{"compound": "clean InAs(110) surface", "system": "reaction Zn(CH3)2(g) → ZnCH3* + CH3* (dissociative adsorption; ZnCH3 goes to the As atom and CH3 to the In atom) at two bonded surface atoms (bare In and bare As), in-plane supercell area 1.57 nm²", "method": "rev-vdW-DF2//r2SCAN+rVV10", "remark": "not checked against measurements", "binding energy before reaction (negative if bound) [eV]": -0.54, "energy of the product relative to the separated reactants [eV]": -0.83}
{"compound": "hydroxyl-covered monoclinic ZrO2(-111) with a bridging OH density of 4.5 × 10¹⁴ cm⁻²", "system": "intact adsorbed MeSH, at a coverage of 0.75/nm²", "method": "r2SCAN on r2SCAN+rVV10 geometries", "remark": "at best metastable, as a reacted form is lower", "adsorption-induced vacuum level shift ΔE_vac (relative to the surface without adsorbate) [eV]": -0.26}
{"compound": "amorphous In-Ga-Zn-O (In:Ga:Zn = 3:1:1)", "system": "O atom (neighbours In at 2.14 Å (which has 6 O), In at 2.20 Å (6 O), In at 2.20 Å (5 O), In at 2.24 Å (6 O)), melt-quench model no. 6, without defects", "method": "LAK ΔSCF on r2SCAN geometries", "remark": "not checked against measurements; a learned potential made the glass", "core-electron binding energy shift ΔCEBE of O 1s from the O mean in the defect-free film [eV]": 0.30}
{"compound": "amorphous ternary oxide containing indium and gallium in a mole ratio of 1 to 5", "system": "O atom (neighbours Ga at 1.87 Å (which has 4 O), Ga at 1.88 Å (5 O), Ga at 1.91 Å (5 O)), melt-quench model no. 7, without defects", "method": "HSE06 ΔSCF on r2SCAN geometries", "remark": "not checked against measurements; a learned potential made the glass", "core-electron binding energy shift ΔCEBE of O 1s from the O mean in the defect-free film [eV]": 0.65}
{"compound": "4H-SiC", "system": "Mg–C defect pair (MgSi–CSi), 4H polytype, charge -1, spin 1/2, on the quasi-cubic site of Si and the quasi-cubic site of Si, about C1 symmetry, nucleus: C with 1 C at 1.67 Å and 3 Si at 1.92 to 1.94 Å, 2.5 Å from the atom with the most spin", "method": "HSE06", "A_iso(¹³C) [MHz]": 38.6, "b(¹³C) (where A∥ = a + 2b) [MHz]": 7.78, "net spin within the atom's Voronoi cell [electrons]": 0.068, "atomic s spin population ρ_s (PAW sphere) [electrons]": 0.007, "integrated p spin density inside the atomic PAW sphere [electrons]": 0.041}
{"compound": "a-InGaZnO4 obtained at a quenching rate of 3 K ps⁻¹", "system": "Ga atom (with a share of the trapped electrons; neighbours O at 1.89, 1.95 and 1.95 Å; nearest metal In at 2.66 Å; 1.56 Å from the defect) at an O vacancy holding one H (charge -1; as H on metal; the missing O was bonded to 1 In, 1 Ga and 1 Zn; nearest metals Ga at 1.6 Å, In at 1.9 Å, Zn at 1.9 Å, Ga at 3.2 Å and In at 3.5 Å)", "method": "r2SCAN", "remark": "such values missed their lab check; a learned potential made the glass; metals trap two of the electrons, and in HSE06 such forms are almost never as stable as charge +1; includes a lasting rearrangement of the glass", "C_Q(⁷¹Ga) [MHz]": 33.9, "η_Q": 0.11}
{"compound": "amorphous ternary oxide containing gallium and zinc in a mole ratio of 2 to 1", "system": "O atom (bonded to 2 Ga and 1 Zn at 1.81 to 1.92 Å), melt-quench model no. 5, without defects", "method": "HSE06 on r2SCAN geometries", "remark": "such values missed their lab check; a learned potential made the glass", "¹⁷O quadrupole coupling C_Q (eQV_zz/h) [MHz]": 5.52}
{"compound": "amorphous In-Ga-Zn-O (In:Ga:Zn = 5:1:3)", "system": "O atom (of a hydroxyl; neighbours In at 2.20 Å (which has 5 O), In at 2.21 Å (6 O), Zn at 2.38 Å (5 O); H at 0.965 Å; 0.97 Å from the defect) at interstitial H (charge -1; as a hydroxyl; nearest metals Zn at 2.6 Å, Zn at 2.6 Å, In at 2.6 Å, In at 2.6 Å and Ga at 2.7 Å)", "method": "r2SCAN ΔSCF", "remark": "a learned potential made the glass; metals trap two of the electrons, and in HSE06 such forms are almost never as stable as charge +1; includes a lasting rearrangement of the glass; without the cell's charged background, about 0.2 eV higher per unit of positive charge", "core-electron binding energy shift ΔCEBE of O 1s from the O mean in the defect-free film [eV]": 1.23}
{"compound": "reaction Co(acac)3* → Co(CH3C(O)CHC(CH2)O)(acac)2* + H* on Si-terminated CoSi2(111) precovered with 6.1 H per nm²", "system": "1.49 nm² cell, acac: acetylacetonate", "method": "harmonic transition-state theory on RPBE//rev-vdW-DF2", "remark": "may be too fast, as any rise to the separated fragments isn't counted; the reactant is unbound in this method, so this means little", "200 °C forward rate constant, log10(k/s⁻¹)": 8.4, "300 °C forward rate constant, log10(k/s⁻¹)": 9.6, "400 °C forward rate constant, log10(k/s⁻¹)": 10.4}
{"compound": "amorphous SiO2 with a surface F coverage of 4.1 nm⁻²", "system": "etch step (*O)3SiF + FNO(g) → (*O)2SiF2 + *ONO (FNO breaking the Si-O back bond), cleavage of the 1.64 Å bond of the Si initially coordinated by F at 1.56 Å and O at 1.61, 1.62 and 1.64 Å, cell area 1.45 nm²", "method": "r2SCAN+rVV10", "remark": "this method missed its lab check on barriers; a lower path may exist; one patch of a glass that a learned potential made; one site of one small amorphous model; the surface is metastable, as it has a lower form", "energy barrier from the adsorbed reactants to the transition state [eV]": 0.74, "TS energy relative to isolated reactants [eV]": 0.29, "backward activation energy E_a,b [eV]": 1.58, "largest energy rise from any state to a later one on the reaction profile (overall barrier) [eV]": 0.74}
{"compound": "clean GaN(10-10) slab", "system": "Ge atom (in GeH3; bonded to 3 H, and to N of the surface) of reacted GeH4 (split into GeH3 (on N) and H (on Ga)), at a coverage of 1.01/nm²", "method": "PBEsol ΔSCF on r2SCAN+rVV10 geometries", "remark": "its lab check passed, but had no case like this; a 3p hole stands in for the 3d one; other products may be lower", "Ge 3d5/2 binding energy (referenced to the vacuum level of the adsorbate-free surface, calibrated to one measured line) [eV]": 35.98}
{"compound": "TS2 (aqueous Si–N cleavage by H2PO4⁻, Si(CH3)(OH)2-NHSiH3 cluster model of SiCN)", "system": "3 further explicit waters, etchant at 1 mol/L, associative path; at this point: Si-N breaks", "method": "ωB97M-V/SMD//B3LYP-D4", "Wiberg bond index of the Si–N bond to the leaving group": 0.24, "central Si atomic charge (IAO) [e]": 1.76, "IAO charge on the leaving N [e]": -0.96}
{"compound": "c-Si", "system": "C–Sn defect pair (C(i)–Sn(Si)), charge -1, Cs symmetry, atom: the defect's C, with 3 Si as neighbours", "method": "r2SCAN", "remark": "the defect has a further local mode, which wasn't calculated", "maximum eigenvalue of the atom's 3×3 on-site Hessian block (all other atoms frozen) [eV/Å²]": 39.4, "on-site IFC (intermediate axis, other atoms fixed) [eV/Å²]": 25.2, "on-site force constant along the softest direction (all other atoms fixed) [eV/Å²]": 1.94}
{"compound": "Mo3Al", "space_group": "Pm-3n, cubic", "system": "substitutional Mn on the Mo site (MnMo)", "method": "r2SCAN", "remark": "not checked against measurements", "heat of solution of manganese (references: bulk Mn and bulk Mo) [eV]": 0.69}
{"compound": "w-Zn0.67Mg0.33O with 8.33% S on the anion sublattice", "system": "zero stress, single Zn32Mg16O44S4 SQS, monodomain state", "method": "r2SCAN", "remark": "not checked against measurements", "elastic constant C11 [GPa]": 195, "elastic constant C12 [GPa]": 109, "elastic constant C13 [GPa]": 97, "elastic constant C33 [GPa]": 192, "elastic constant C44 [GPa]": 42}
{"compound": "β-Si3N4", "space_group": "P63/m", "system": "vacancy of Si next to interstitial H, net spin 1 μB at charge 0 and 0 μB at charge -1", "method": "r2SCAN", "remark": "this method missed its lab check", "(0/-) defect level above the top of the valence band [eV]": 0.55, "(0/-) defect level below the bottom of the conduction band [eV]": 4.44}